With PET-OMat-S (machine-learned potential), we obtain for ordered K₀.₅Na₀.₅C (space group Pmmn, No. 59) a mean atomic volume of 20 Å^3/atom.
Calculations on Cu₃In (space group Pm3̄m, No. 221) with OFR2 yield an electronic DOS in a window of about ±0.2 eV centered on the Fermi energy of 0.286 states/eV per atom and an average Fermi velocity of 11.55 10⁵ m/s.
Calculations on Cu₂HgGeTe₂SSe (space group Cm, No. 8) with PET-MAD-S 1.6 (machine-learned potential) yield a heat of formation of -0.2 eV per atom.
With rVV10, we obtain for Lu₅N₄ (space group R3̄m, No. 166) a lowest q = 0 optical phonon frequency ν_opt (minus sign if imaginary) of 49.08 cm^-1.